Calculated properties

crystal, space group, lab value, theory, result
FeRuSi, Pnma, -, GGA-PBEsol, heat of formation -0.42 eV per atom
GaSnSbSe5, P21/m, -, r²SCAN+rVV10, heat of formation -0.46 eV per atom
LiNi5CoO8, Immm, -, r²SCAN+U, highest magnetic moment on any atom 1.65 μB; saturation magnetic polarisation Js 0.00 T; E(lowest non-FM order) − E(FM) -115 meV per magnetic atom
Sb2Se3, P31m, Sb2Se3 (Pnma): band gap = 1.2 eV (300 K), optB86b-vdW, theoretical electronic band gap 0.93 eV
TmCrGe, P4/nmm, -, r²SCAN, volume per atom 19.5 Å³ per atom
HfV2O5, C2/c, -, r²SCAN+U, heat of formation -2.97 eV per atom
Zn4Ge5As6Po, F-43m, -, r²SCAN, volume per atom 23.7 Å³ per atom
Gd3TiO6, Cmc21, -, r²SCAN+U, theoretical electronic band gap 1.17 eV